Calculated properties

transition-state theory on r²SCAN+rVV10 predicts that the reaction O-Hf(OEt)3* → O-Hf(OH)(OEt)2* + CH2=CH2 (alkene elimination; following O-H* + Hf(OEt)4 → O-Hf(OEt)3* + EtOH; the grafted Hf is bonded to one O and one OH of the surface) on hydroxylated α-cristobalite SiO$_2$(101) with 4.9 single silanols per nm² (1.63 nm² surface cell) (remark: not checked against measurements) has a log10 k (s⁻¹) for barrier crossing starting from an intermediate, 100 °C of -14.3, a log10 k (s⁻¹) for barrier crossing starting from an intermediate, 200 °C of -8.6, a log10 k (s⁻¹) for barrier crossing starting from an intermediate, 300 °C of -4.8 and a log10 k (s⁻¹) for barrier crossing starting from an intermediate, 400 °C of -2.1. transition-state theory on HSE06-D3(BJ)//r²SCAN+rVV10 predicts that the reaction Ge2H6(g) → GeH3* + GeH3* (dissociative adsorption; the two halves go to facing atoms of two dimer rows) at whichever two nearby dimer atoms give the lowest path (bare Si and bare Si) on clean strained Si(001)-(2×1), ε$_∥$ = −1.5% (2.29 nm² surface cell) (remark: r2SCAN+rVV10 missed its lab check on barriers; a state with two lone dangling bonds may have a lower, spin-polarized form) has a log10 of the rate constant in s⁻¹ from the adsorbed state at 800 °C of 10.0 and a log10 of the rate constant in s⁻¹ from the adsorbed state at 1000 °C of 10.4. transition-state theory on RPBE//r²SCAN+rVV10 predicts that the reaction Ge (adatom) + Si (top layer) → Ge (top layer) + Si (adatom) (an adatom's exchange into the top layer) on clean strained Si(001)-(2×1), ε$_∥$ = +1.5% (2.44 nm² surface cell) (remark: not checked against measurements; a bare dimer is flat rather than buckled in some state; a spin crossing wasn't calculated; its electronic state is in doubt; on this stretched face a flat dimer may be lower) has a log10 k (s⁻¹) for barrier crossing starting from an intermediate, 400 °C of 4.2, a log10 k (s⁻¹) for barrier crossing starting from an intermediate, 600 °C of 6.3, a log10 k (s⁻¹) for barrier crossing starting from an intermediate, 800 °C of 7.5 and a log10 k (s⁻¹) for barrier crossing starting from an intermediate, 1000 °C of 8.4. transition-state theory on r²SCAN+rVV10 gives the reaction N-SiH(NMe2)2* + N2H4 → N-SiH(NMe2)(NHNH2)* + HNMe2 (co-reactant's ligand exchange; following N-H* + SiH(NMe2)3 → N-SiH(NMe2)2* + HNMe2; the grafted Si is bonded to one NH of the surface) on β-Si$_3$N$_4$ (0001) surface with NH$_2$ and NH densities of 6.0 and 6.0 nm⁻², respectively (1.50 nm² surface cell) (remark: this method missed its lab check on barriers; a higher saddle may lie on the way) a log10 of the rate constant in s⁻¹ from the adsorbed state at 300 °C of -0.8 and a log10 of the rate constant in s⁻¹ from the adsorbed state at 400 °C of 1.1. transition-state theory on HSE06-D3(BJ)//r²SCAN+rVV10 predicts that the reaction C (adatom) + Si (top layer) → C (top layer) + Si (adatom) (an adatom's exchange into the top layer) on clean Si(001)-2×1, strained by +1.5% in its plane (2.44 nm² cell) (remark: not checked against measurements; a bare dimer is flat rather than buckled in some state; on this stretched face a flat dimer may be lower) has a log10 k$_{IS}$→TS (k in s⁻¹, IS = start of the path) at 400 °C of 6.3, a log10 k$_{IS}$→TS (k in s⁻¹, IS = start of the path) at 600 °C of 7.9, a log10 k$_{IS}$→TS (k in s⁻¹, IS = start of the path) at 800 °C of 8.9 and a log10 k$_{IS}$→TS (k in s⁻¹, IS = start of the path) at 1000 °C of 9.5.